Q: What does PET-OMAD-S (machine-learned potential) give for TiAl2 [Cmmm] (uniaxial strain ε = +2% along [010])?
A: The total energy per atom referenced to zero strain is 2.775 meV per atom and the stress along the uniaxial loading direction (positive for tension) is 3.084 GPa.

Task: estimate the HSEsol result for Mg4SnN4 [P-43m].
Answer: computed Eg (direct) 1.754 eV

Task: estimate the DFT (PBE) result for Al10P8SbAs [Pm] (remark: doubtful).
Answer: electron band mass 0.33 m_0

Q: What does DFT (PBE) give for a two-dimensional structure of As2Te3 (under an in-plane biaxial strain of +2.4%)?
A: The conduction band minimum below the vacuum level is 4.5 eV.